compound  symmetry  system  theory  change in volume [%]
Ga2CO  P3m1  at 5 GPa  PBE  -3.586
SnHfPb2O6  P4/mmm  at 10 GPa  r2SCAN  -4.886
SnTiSr2O6  P4/mmm  at 4 GPa  LDA  -2.038
VRuBi2O6  P4/mmm  at 12 GPa  PBEsol  -5.056
α-quartz-type carbon dioxide  -  at 5 GPa  PBEsol  -2.453
CaSrO2  R-3m  at 6 GPa  PBE  -5.513
Pb5C3Ge2  P3m1  at 3 GPa  rev-vdW-DF2  -5.068
CuAl2  I4/mmm  at 9 GPa  PBEsol  -7.052
SnTi2Ba3O9  P4/mmm  at 4 GPa  PBE  -2.435
Tl2Ge2Cl3Br3  P-4m2  at 1 GPa  PBEsol  -3.037
TaSiCSn  P3m1  at 10 GPa  PBEsol  -6.252
GeTaCSn  P3m1  at 6 GPa  PBEsol  -5.673
GeSi3O8  P-4m2  at 6 GPa  PBE  -3.992
ZrPbO2Se  P4/mmm  at 5 GPa  PBE  -4.738
In2CdGeO6  P-6m2  at 10 GPa  r2SCAN  -6.380
ZrAl2SrO6  P4/mmm  at 2 GPa  r2SCAN  -0.908